Simulation summary

* clean (111) facet of Cu, reaction Ru(chd)(CO)3 → Ru(CO)3* + chd* (Ru(chd)(CO)3 = tricarbonyl(1,3-cyclohexadiene)ruthenium) at a full inhibitor layer of 3-hexyne (bound by hexyne → C6H9* + ½ H2; 2.7 per nm²), less one molecule per cell,, 1.48 nm² cell: r²SCAN+rVV10 (remark: not checked against measurements; the inhibitors move aside, over an unknown barrier; the top may be a constrained point on the way into the layer) ETS − E(separated reactants) -0.44 eV, ETS(inhibited) − ETS(uninhibited), each at its best site 0.64 eV
* NH₂/H-terminated Si(100)-(2×1) (one of each per dimer, all NH₂ on the same side of the dimer row), MoOCl4 adsorbed, 1.18 nm² cell, gas at 10 Pa: transition-state theory on optB88-vdW//r²SCAN+rVV10 (remark: not checked against measurements; an electron probably moves on adsorption) log10 of the equilibrium fractional coverage by the intact molecule at 250 °C, ignoring reactions -0.1
* bare W(110), H2 adsorbed on a full inhibitor layer of diethyl sulfide (bound by Et2S → C2H5S* + C2H5*; 2.7 per nm²), 1.48 nm² cell, gas at 10 Pa: transition-state theory on r²SCAN+rVV10 (remark: this method missed its lab check on layers' densities and losses; the reference surface relaxed to a lower form) log10 of the equilibrium fractional coverage by the intact molecule at 250 °C, ignoring reactions -6.2
* native oxide of molybdenum, modeled as amorphous MoO₃ with 4.1 OH per nm², reaction O-[C4H12NSi]* + MoO2Cl2 → O-MoOCl2(O[C4H12NSi])* at a full inhibitor layer of bis(dimethylamino)dimethylsilane (bound by SiMe2(NMe2)2 + H* → SiC4H12N* + C2H7N; 2.0 per nm²), 1.46 nm² cell, gas at 10 Pa: transition-state theory on r²SCAN+rVV10 (remark: not checked against measurements; one patch of a glass that a learned potential made; the product can fall back, so it assumes a further step that takes 1 s; with estimated vibrations) log10(r_net / s⁻¹) per site at 250 °C, competing reactions neglected -9.6, log10(r_net / s⁻¹) per site at 400 °C, competing reactions neglected -10.0, log10(r_net / s⁻¹) per site at 550 °C, competing reactions neglected -10.8
* bare W₂N(001) isostructural with tetragonal β-Mo₂N, reaction Ru(EtCp)2 → C14H17Ru* + H* (by C-H scission, on the surface's metal atoms; Ru(EtCp)2 = bis(ethylcyclopentadienyl)ruthenium), 1.46 nm² cell: r²SCAN+rVV10 (remark: crowded by its periodic images; the slab has a lower form) net Bader charge of the reacting W atom at the TS 1.18 e, net Bader charge of the reacting C atom at the TS -0.36 e, net Bader charge of the reacting H atom at the TS -0.18 e
* amorphous SiO2 with 4.1 OH per nm², reaction [C2H3O2]* + CoCp(CO)2 → [C2H3O2]Co(C5H5)(CO)* + CO (CoCp(CO)2 = dicarbonyl(cyclopentadienyl)cobalt) at a full inhibitor layer of acetic acid (bound by AcOH + OH* → C2H3O2* + H2O; 3.4 per nm²), 1.45 nm² cell: r²SCAN+rVV10 (remark: an unconfirmed saddle; one patch of a glass that a learned potential made; the slab has a lower form) net Bader charge of the reacting O atom at the TS -1.23 e, net Bader charge of the reacting Co atom at the TS 0.83 e, net Bader charge of the reacting C atom at the TS 1.01 e
* β-Si3N4(0001) with 6.0 OH and 6.0 NH per nm², carrying the product of O-H* + Mo(NtBu)2(NMe2)2 → O-Mo(NtBu)2(NMe2)* + HNMe2, reaction Mo(NtBu)2(NMe2)* + H2 → MoH(NtBu)2* + HNMe2, 1.50 nm² cell: r²SCAN+rVV10 (remark: not checked against measurements; the precursor's own reaction is doubtful; the reference surface relaxed to a lower form; the slab has a lower form) ETS − E(separated reactants) 1.35 eV, reaction energy to the adsorbed products, relative to the separated reactants -0.13 eV, ΔEr for non-interacting reactants going to non-interacting products 0.92 eV, desorption energy of the gaseous by-product 1.06 eV
* bare Co(0001), reaction HfCp2Cl2 → C10H9Cl2Hf* + H* (by C-H scission; HfCp2Cl2 = dichlorobis(cyclopentadienyl)hafnium), 0.84 nm² cell, gas at 10 Pa: transition-state theory on r²SCAN+rVV10 (remark: this method missed its lab check on sticking probabilities; with estimated vibrations) log10 of the reverse rate constant in s⁻¹ at 250 °C 2.8, log10 of the reaction probability per surface collision at 250 °C 0.0
* clean (0001) facet of Ru, reaction [C8H17S]* + HfCl4 → Cl* + [C8H17S]HfCl3 at a full inhibitor layer of 1-octanethiol (bound by OctSH → C8H17S* + ½ H2; 5.7 per nm²), less one molecule per cell,, 1.57 nm² cell, gas at 10 Pa: transition-state theory on optB88-vdW//r²SCAN+rVV10 (remark: not checked against measurements; from a constrained structure, not a true saddle; the products lie above the transition state; the reference layer relaxed to a lower form; the top may be a constrained point on the way into the layer; with estimated vibrations) log10(r_net / s⁻¹) per site at 150 °C, competing reactions neglected -24.1, log10(r_net / s⁻¹) per site at 250 °C, competing reactions neglected -18.2, log10(r_net / s⁻¹) per site at 350 °C, competing reactions neglected -14.2
* clean (110) facet of Mo, reaction C5H13O2Si* + H2 → C5H14O2Si + H* at a full inhibitor layer of trimethoxy(propyl)silane (bound by Si(nPr)(OMe)3 → SiC5H13O2* + CH2O* + ½ H2; 2.0 per nm²), 1.54 nm² cell, gas at 10 Pa: transition-state theory on optB88-vdW//r²SCAN+rVV10 (remark: r2SCAN+rVV10 missed its lab check on layers' densities and losses; with estimated vibrations) Ea,des of the gaseous product at 250 °C (Arrhenius) 1.56 eV, log10 of the desorption rate constant of the gaseous product in s⁻¹ at 250 °C 6.1
* clean TiN(100) surface, hydridodimethylaluminium adsorbed on a full inhibitor layer of butanethiol (bound by BuSH → C4H9S* + ½ H2; 5.6 per nm²), 1.78 nm² cell: optB88-vdW//r²SCAN+rVV10 (remark: not checked against measurements; its electronic state is in doubt; the reference layer relaxed to a lower form) molecular ΔE_ads (negative for binding) -0.44 eV
* amorphous HfO₂ film surface with an areal OH density of 6.7/nm², reaction O-[C3H9Si]* + Hf(OiPr)4 → O-Hf(OiPr)3* + [C3H9Si]OiPr (Hf(OiPr)4 = tetraisopropoxohafnium) at a full inhibitor layer of (dimethylamino)trimethylsilane (bound by SiMe3(NMe2) + H* → SiC3H9* + C2H7N; 2.5 per nm²), 1.19 nm² cell: rev-vdW-DF2//r²SCAN+rVV10 (remark: not checked against measurements; one patch of a glass that a learned potential made) ETS − E(separated reactants) 0.40 eV, reaction energy to the adsorbed products, relative to the separated reactants -0.53 eV, ΔEr for non-interacting reactants going to non-interacting products -0.45 eV
* clean (111) facet of Ir, inhibitor layer of (dimethylamino)trimethylsilane (bound by SiMe3(NMe2) → SiC5H14N* + ½ H2), 1.59 nm² cell: RPBE//r²SCAN+rVV10 (remark: r2SCAN+rVV10 missed its lab check on layers' densities and losses) reaction energy per newly adsorbed molecule as the surface density rises from 0 to 0.6 molecules/nm² 0.87 eV
* Si₀.₅Ge₀.₅(100) terminated with OH on the Si atom and H on the Ge atom of every dimer, on alternate sides of the row, reaction HfCl4 → HfCl3* + Cl* (opening one of the surface's Si-Si bonds), 1.22 nm² cell: optB88-vdW//r²SCAN+rVV10 (remark: r2SCAN+rVV10 missed its lab check on barriers; a lower path may exist; one random arrangement of the alloy) reaction barrier from the adsorbed state 2.60 eV, ETS − E(separated reactants) 1.39 eV
* clean TiC(100) surface, reaction HfCp(NMe2)3 → Hf(NMe2)3* + C5H5* (HfCp(NMe2)3 = (cyclopentadienyl)tris(dimethylamido)hafnium), 1.21 nm² cell: rev-vdW-DF2//r²SCAN+rVV10 (remark: not checked against measurements) ΔE_rxn (separated reactants → adsorbed products, surface annealed) -0.82 eV
* amorphous WO3 with 4.1 OH per nm² (a model of tungsten's native oxide), carrying the product of O-H* + Ru(EtCp)(dmpd) → O-Ru(EtCp)* + Hdmpd, H2 adsorbed, 1.46 nm² cell: HSE06-D3(BJ)//r²SCAN+rVV10 (remark: not checked against measurements; one patch of a glass that a learned potential made; the precursor's own reaction is doubtful) molecular ΔE_ads (negative for binding) -0.48 eV